compound & system & method & remark & surface stress component parallel to the 5.04 Å lattice vector (positive = tensile) [N/m] & surface stress f⊥ (perpendicular to the 5.04 Å cell edge, positive for tension) [N/m] & abs. shear surface stress (along the 5.04 Å cell axis) [N/m] \\
\hline
a free-standing (001) film of 4 cation layers cut from polar orthorhombic (Pca21) Hf0.5Zr0.5O2 & polar axis c, Hf and Zr in alternate planes, with 1 × (OH⁻ added on the positive face and H⁺ added on the negative face) per 26 Å² cell & r2SCAN+rVV10 & not checked against measurements & 1.88 & -0.67 & 2.51 \\
isolated slab with 5 metal-atom layers built from bulk Fm-3m HfO₂ in the (100) orientation & bare, held to its symmetry & r2SCAN+rVV10 & not checked against measurements; keeps its phase only while its symmetry is held & 3.79 & 3.79 & 6.55 \\